DFT results

When In2BiS4 (Imma) is calculated with HSE, the calculated band gap is 0.0 eV.
We ran HISS on Ba2SrAg(11-20) (R3m) (film thickness 9.0 Å) and found that its calculated band gap is 0.0 eV.